Simulation summary

the reaction Ru(dmpd)2* → Ru(CH3C(CH)CHC(CH2)CH3)(dmpd)* + H* on Ru(10-15) precovered with 11.8 H per nm², 1.69 nm² cell, dmpd: 2,4-dimethylpentadienyl; r2SCAN+rVV10//rev-vdW-DF2 (remark: the same calculation in rev-vdW-DF2 missed its lab check on clean surfaces' barriers); energy of the transition state relative to the gas-phase reactant -2.87 eV